Formula, Space group, System, Functional, N(E) within ~0.4 eV of EF [states/eV per atom]
tetragonal ordered Mg0.5Zn0.5Se, "P4/mmm, #123", -, PBE, 0.116
monoclinic Ni5Pt3Si8, "Pm, #6", "neutral silicon self-interstitial (Si_i), supercell of 32 atoms", PBEsol, 0.301